First-principles data

## SrIrCoO6 (P312), (11-20) surface, 5.1 Å film
SG4 results
surface formation energy: 0.8 J m⁻²

## chalcopyrite GaAlAs2 (I-42d), (110) surface, 6.0 Å film
DFT (PBEsol) results
computed band gap Eg: 0.2 eV

## tantalum tungsten molybdenum phosphide (TaW2MoP4) (P-6m2), (11-20) surface plane, film thickness 6.5 Å
r2SCAN+SOC results
work function φ: 4.5 eV

## cesium gallium bismuth hydride (CsGaBiH) (P3m1), (11-20) surface plane, film thickness 6.8 Å
AM05 results
electron affinity: 2.1 eV

## lead scandium tantalate (Pb2ScTaO6) (Pmm2)
hybrid DFT (HSE06) results
computed width of the largest electronic gap close to EF: 3.534 eV
computed E_LUMO − E_HOMO: 3.534 eV

## hafnium indium carbide MAX phase, neutral interstitial C, 32-atom supercell, referenced to the pure elements
DFT (PBEsol) results
formation energy E_f: 2.6 eV

## lithium strontium silver phosphide (Li2SrAg2P2) (R-3m), (10-11) surface plane, film thickness 3.7 Å
DFT (r2SCAN) results
surface formation energy: 1.0 J m⁻²

## indium aluminum arsenide (In4Al3As7) (Imm2), Ge substitutional on As (next to 3 Al and 1 In), 1 in every 14 substituted
DFT (LDA) results
remark: doubtful: it includes the strain energy of another functional's geometry
energy of substitution: 1.5 eV

## NbRhCu4 (F-43m), neutral Nb-on-Rh antisite, 24-atom cell
DFT (PBEsol) results
density of electronic states g(E) within roughly 0.4 eV on either side of the Fermi level: 0.672 states/eV per atom

## SrRu2IrGa4 (R-3m)
r2SCAN+SOC results
density of electronic states g(E) within roughly 0.4 eV on either side of the Fermi level: 0.490 states/eV per atom

## MgScRhIn3 (Pmma), Hf substituting for Sc, 1 in 4
r2SCAN+SOC results
remark: doubtful: it includes the strain energy of another functional's geometry
energy of substitution: 1.2 eV

## cesium thallium zinc antimonide (CsTlZn2Sb2) (P-3m1), neutral vacant Zn site, 24-atom supercell, referenced to the pure elements
SCAN+rVV10 results
remark: doubtful: it includes the strain energy of another functional's geometry
formation energy E_f: 1.3 eV